Task: estimate the HSE06 on r2SCAN geometries result for an In atom (bonded to 4 O; 3.42 Å from the defect) at interstitial H (charge -1; as H on metal; nearest metals In at 1.8 Å, Zn at 2.0 Å, Zn at 2.4 Å, Zn at 2.5 Å and In at 3.2 Å) in amorphous InGaZnO4 of low density (5.24 g/cm³) (remark: such values missed their lab check, which had only other elements; a learned potential made the glass; usually not the lowest form at this charge).
Answer: quadrupole coupling constant C_Q of ¹¹⁵In 300 MHz

Task: estimate the ωB97M-V//r2SCAN+rVV10 result for the etch step (*O)SiF3 + HF(g) → *OH + SiF4(g) (HF breaking the last Si-O back bond; once the site has reacted with 2 HF) on amorphous SiO₂ slab with an areal density of 4.1 OH per nm² (reactant-state bonds at one Si centre: r(Si–F) = 1.57/1.57/1.57 Å, r(Si–O) = 1.59 Å, cell area = 1.45 nm²) (remark: r2SCAN+rVV10 missed its lab check on barriers; one patch of a glass that a learned potential made; one site of one small amorphous model; the surface is metastable, as it has a lower form).
Answer: activation barrier relative to the adsorbed state 1.43 eV, energy of the transition state relative to the isolated reactants 0.72 eV and reverse barrier from the adsorbed products 1.03 eV

Task: estimate the PBEsol result for S_Ru at an edge ⟨a⟩ dislocation with a prismatic glide plane in Ru in P6₃/mmc, #194 (b = 1/3⟨11-20⟩, ξ ∥ [0001], gliding on (11̄00), periodic images of the defect 8.5 Å apart along the line) (remark: the same calculation in r2SCAN missed its lab check in other metals).
Answer: dislocation binding energy Eb (Eb > 0 means attraction) 2.72 eV